Crystal	Space group	Case	Method	Remark	Result
pristine (0001) facet of Re	-	ordered monolayer of the phosphonic acid C8H19O3P (R-PO(OH)2 → RPO3H* + ½ H2, R = octyl), coverage 5.08 molecules nm⁻², 1 per surface cell	optB88-vdW on rev-vdW-DF2 geometries	this kind of calculation missed its lab check; such changes were mostly too negative; noisy by about 0.05 eV	coating-induced work function change -2.70 eV
hydrogenated amorphous Si network (H12Si108) in which 10% of the atoms are H	-	reaction Si-H + NH3 → Si-NH2 + H2 of one molecule with one Si-H bond, single Si–H bond (1.5 Å) chosen for a low TS energy, attacked Si with neighbours H at 1.50, Si at 2.32, Si at 2.36, Si at 2.37 Å, leaving H with 1 Si neighbours	r2SCAN+rVV10	not checked against measurements; a learned potential made the glass; some cells of the glass have a lower form	E(pre-reaction complex) − E(empty glass) − E(free molecule) -0.13 eV
amorphous mixed oxide of indium, gallium and zinc in the atomic proportions 2:3:1	-	In atom (bonded to 5 O; 2.89 Å from the defect) at an O vacancy (charge +2; the missing O was bonded to 2 In, 1 Ga and 1 Zn; nearest metals In at 2.3 Å, Zn at 2.3 Å, In at 2.9 Å, Ga at 2.9 Å and Ga at 3.4 Å)	DFT-r2SCAN	such values missed their lab check, which had only other elements; a learned potential made the glass	¹¹⁵In quadrupolar coupling constant C_Q 191 MHz; η_Q 0.66
iridium dioxide	P42/mnm, tetragonal	B_i center, p(B2H6) = p(H2) = 1 bar, assuming no compound formation	r2SCAN+rVV10 on rescaled r2SCAN geometries	not checked against measurements; beyond the dilute limit, so only a formal value	log10 of the boron solubility (atoms per host atom) at 100 °C 13.7; log10 of the boron solubility (atoms per host atom) at 400 °C 9.7; log10 of the boron solubility (atoms per host atom) at 800 °C 7.9
Ga2O3 in the amorphous state	-	Ga atom (neighbours O at 1.84, 1.88 and 1.98 Å; H at 1.61 and 1.78 Å; nearest metal Ga at 3.06 Å; 1.58 Å from the defect) at an O vacancy holding two H (charge 0; as two H on metals; the missing O was bonded to 3 Ga; nearest metals Ga at 1.6 Å, Ga at 2.0 Å, Ga at 2.1 Å, Ga at 3.0 Å and Ga at 3.6 Å)	HSE06 on r2SCAN geometries	such values missed their lab check; a learned potential made the glass	⁷¹Ga quadrupolar coupling constant C_Q -15.0 MHz; η_Q 0.74
unsupported (111) nanosheet comprising 6 cationic layers of orthorhombic Pca21-Hf0.5Zr0.5O2	-	polar axis c, Hf and Zr in alternate planes, with 1 × (OH⁻ added on the positive face and H⁺ added on the negative face), doped with 2 Gd for Hf and 1 O vacancy per 45 Å² cell, dopants in the outermost cation layer at the polarization's positive face	r2SCAN on r2SCAN+rVV10 geometries	the same calculation in r2SCAN+rVV10 missed its lab check; includes a lasting rearrangement of the host; the doped film is only metastable with the dopants in the middle	segregation energy E_seg relative to the centre of the film (negative if favourable) -1.157 eV per Gd
Hf single atom + 2 V_Se (adjacent, both top layer) in free-standing 1H-WSe2 monolayer	-	-	r2SCAN+rVV10	not checked against measurements; leaving the opening costs more	through-layer migration barrier for an atom landing on the upper face, relative to its landing site 4.46 eV; penetration barrier from below, relative to the landing site 0.86 eV
gaseous BCl3(OH2)	-	name: aquatrichloroboron	binary-encounter-Bethe (BEB) theory on G0W0 levels//ωB97X-D3(BJ)	not checked against measurements	electron-impact total ionization cross section (TICS) at 100 eV 14.1 Å²; electron-impact total ionization cross section (TICS) at 200 eV 11.0 Å²; electron-impact total ionization cross section (TICS) at 500 eV 6.36 Å²; electron-impact total ionization cross section (TICS) at 1000 eV 3.83 Å²
β-Si3N4(0001) (NH2: 6.0 nm⁻², NH: 6.0 nm⁻²)	-	band of the rock of CH3 bonded to N (the 2nd highest in wavenumber of 3 such; one mode per cell) at the reacting site after the step N-Hf(NH2)(NMe2)2* + NH3 → N-Hf(NH2)2(NMe2)* + HNMe2 (earlier: Hf(NMe2)4 binds at N-H and loses NMe2 as HNMe2, then NH3 replaces the grafted group's NMe2 with NH2, releasing HNMe2), supercell cross-section 1.5 nm²	r2SCAN+rVV10	such values missed their lab check in r2SCAN+rVV10; the product may have lower forms	harm. freq. 1147 cm^-1; harmonic band position after H → D exchange 922 cm^-1
ruthenium metal	P63/mmc, hexagonal	complex of an interstitial N atom and a substitutional P_Ru defect, supercell: 96 sites, separation: 1.67 Å, shared host neighbors: none, Ru neighbors of N: 3	DFT-r2SCAN	not checked against measurements; the interaction reaches far, so further shells and periodic images may matter	binding energy E_b (positive values indicate an attractive interaction) 1.155 eV
Ge(100)-(2×1):H (one H on each dimer atom) with 1.6 H per nm² replaced by F	-	reaction H(surface) + HF(g) → F(surface) + H2(g), 1.28 nm^2 surface supercell	HSE06//r2SCAN+rVV10	r2SCAN+rVV10 missed its lab check on metals	integral reaction energy at this coverage, averaged from zero coverage -0.20 eV; mean reaction energy between 0.8 nm⁻² and this coverage -0.19 eV
the reaction Al(CH3)2* + WBr5* → Al(CH3)2Br* + WBr4* on W(110)	-	-	harmonic transition-state theory on optB88-vdW//rev-vdW-DF2	the same calculation in rev-vdW-DF2 missed its lab check on barriers; the saddle is mainly another motion than the bond's breaking; a reactant or product has no intact minimum; further bonds break past the saddle	log10 k_fwd (s⁻¹ per site, unit coverages) at 200 °C 10.9; log10 k_fwd (s⁻¹ per site, unit coverages) at 300 °C 11.1; log10 k_fwd (s⁻¹ per site, unit coverages) at 400 °C 11.3
a-SiO2 on monolayer MoS2	-	S vacancy (charge +1; spin moment 1 μB; 1.5 Å into the monolayer MoS2 from the interface; nearest its centre are S at 1.0 Å, Mo at 2.3 Å and S at 2.3 Å) in a stack	PBEsol on HSE06+D3(BJ) geometries	atoms' shifts narrowly missed their lab check; one small model of the interface; includes a wider rearrangement of the stack; atoms move off their sites	S 2p ΔBE due to the defect (initial state, single atom, r = 1.0 Å from the defect centre) 0.33 eV; Mo 3d ΔBE due to the defect (initial state, single atom, r = 2.3 Å from the defect centre) 0.39 eV; S 2p ΔBE due to the defect (initial state, single atom, r = 2.3 Å from the defect centre) 0.38 eV; Mo 3d ΔBE due to the defect (initial state, single atom, r = 2.4 Å from the defect centre) 0.37 eV; S 2p ΔBE due to the defect (initial state, single atom, r = 2.5 Å from the defect centre) 0.41 eV; S 2p ΔBE due to the defect (initial state, single atom, r = 3.2 Å from the defect centre) 0.43 eV
reaction of the silicon oxynitride model cluster Si(OSiH3)2(NH2)-NHSiH3 with H3PO4 and H3O⁺ in water to break the Si–N bond	-	3 extra explicit H2O, [preassociated etchant] = 1 M, associative mechanism	r2SCAN-D4/SMD//B3LYP-D4	this method missed its lab check; the change with temperature is unreliable; probably overstates the barrier, as another protonated group would leave first; ωB97M-V's Si-N barriers are far below those from measured etch rates	log10 of the pseudo-first-order Eyring rate constant per bond in s⁻¹ at 80 °C and 1 mol/L preassociated etchant 9.8; log10 of the pseudo-first-order Eyring rate constant per bond in s⁻¹ at 160 °C and 1 mol/L preassociated etchant 9.3
a-InGaO (In:Ga = 1:1)	-	In atom (bonded to 4 O; to 5 O without the defect; 3.87 Å from the defect) at an O vacancy (charge +2; the missing O was bonded to 1 In and 2 Ga; nearest metals Ga at 2.1 Å, In at 2.3 Å, Ga at 2.4 Å, Ga at 3.0 Å and In at 3.5 Å)	HSE06 on r2SCAN geometries	such values missed their lab check, which had only other elements; a learned potential made the glass	¹¹⁵In quadrupolar coupling constant C_Q 328 MHz
GeSe in the amorphous state	-	reaction Ge-Ge + H2O → Ge-OH + H-Ge of one molecule with one Ge-Ge bond, at one 2.59 Å bond picked for a low transition state and for a low product, with the attacked Ge bonded to 2 Se and 1 Ge, and the leaving Ge to 3 Se and 1 Ge at angles of 107°, 116° and 122° to the bond, at the transition state	r2SCAN+rVV10	a learned potential made the glass; the highest of 2 saddles	Bader charge on the attacked Ge atom 0.85 e; AIM charge on the departing germanium atom 0.64 e; Bader charge on the O atom of the molecule -1.31 e; net Bader charge on the transferring H 0.63 e